We ran DFT (LDA) on wurtzite InSb (1 GPa) (remark: doubtful: it includes the strain energy of another functional's geometry) and found that its enthalpy relative to the rock-salt phase is -37.09 meV atom⁻¹.